We ran hybrid DFT (HSE06) on the C-Si pair (C(Si)–Si(C)) in 4H-silicon carbide in P63mc (4H polytype, charge +1, spin 1/2, on the hexagonal site of C and the quasi-cubic site of Si, about Cs symmetry, nucleus: Si with 3 C at 1.86 to 1.87 Å and 1 Si at 2.21 Å, 2.21 Å from the atom with the most spin) (remark: the isotropic part lacks core polarization) and found that its weakest principal silicon-29 hyperfine coupling is 9.46 MHz, its intermediate-magnitude principal value of the ²⁹Si hyperfine tensor is 9.76 MHz and its ²⁹Si A-tensor eigenvalue of greatest magnitude is 11.1 MHz.
When the Si-Si pair (Si(N)–Si(N)) in β-silicon nitride (charge -1, spin 1/2, on the N site with 3 Si at a mean 1.73 Å and the N site with 3 Si at a mean 1.73 Å, about C1 symmetry, nucleus: Si with 4 N at 1.72 to 1.80 Å, 2.7 Å from the atom with the most spin) is calculated with hybrid DFT (HSE06) (remark: this charge is never the stable one; the isotropic part lacks core polarization), the weakest principal silicon-29 hyperfine coupling is 10.9 MHz, the intermediate-magnitude principal value of the ²⁹Si hyperfine tensor is 12.0 MHz and the ²⁹Si A-tensor eigenvalue of greatest magnitude is -21.7 MHz.
When the B-Te pair (B(Si)–Te(Si)) in diamond cubic silicon in Fd-3m (charge 0, spin 1/2, about Cs symmetry, nucleus: Si with 3 Si at 2.34 Å and 1 Te at 2.64 Å, 4.21 Å from the atom with the most spin) is calculated with hybrid DFT (HSE06) (remark: the cell is far too small for this state; sensitive to the k-mesh; the isotropic part lacks core polarization), the weakest principal silicon-29 hyperfine coupling is 1.42 MHz, the intermediate-magnitude principal value of the ²⁹Si hyperfine tensor is 1.42 MHz and the ²⁹Si A-tensor eigenvalue of greatest magnitude is -19.3 MHz.